Calculated properties

H_i near the SiO₂/4H-SiC(11̄00) interface, 2.9 Å into the 4H-SiC from interface 1, bonded to 1 C + 1 Si at charge +1, bonded to 3 Si at charge -1 / HISS (remark: one site in one model; a metastable level in HSE06; its depth differs with its charge; the same calculation in HSE06 missed its lab check) / position of the 0/-1 charge transition level relative to the valence-band maximum of 4H-SiC 1.73 eV